Calculated properties

Formula	Symmetry	Case	Method	Remark	Result	experiment
MoW2O9	Cmmm, No. 65	under biaxial strain of +2% in the (010) plane	r2SCAN	-	theoretical minimum direct band gap 1.198 eV	-
zinc-blende aluminum arsenide	F-43m, No. 216	under biaxial strain of +2.25% in the (001) plane	GW (G0W0 from PBE)	-	theoretical minimum direct band gap 2.369 eV	unstrained AlAs (zincblende, F-43m): smallest direct gap 3.14 eV (300 K, transmission)
FeZn3C4	Immm	at 4 GPa	PBEsol	-	V/N 10 Å^3/atom	-
high quartz (silica)	-	uniaxially strained by +2% along [0001]	rigid-ion Morse (force field)	-	energy difference ΔE with respect to the unstrained lattice 1.837 meV atom⁻¹; σ_uniaxial (tensile > 0) 2.182 GPa	-
Na6PtV2F18	P1	-	PBE+U	-	largest single-site spin moment (m_max) 0.980 μB	-
LuYO3	P3m1, No. 156	-	LAK	doubtful	electron band mass 0.52 mₑ	-
Pb3SnTi2O9	Pmm2	-	PET-OMat-S (machine-learned potential)	-	V/N 15 Å^3/atom	-
In2GaAl3N6	P31m	P31m order with 33% unlike pairs	PET-MAD-S 1.6+D3(BJ) (machine-learned potential)	-	bulk modulus 186 GPa	-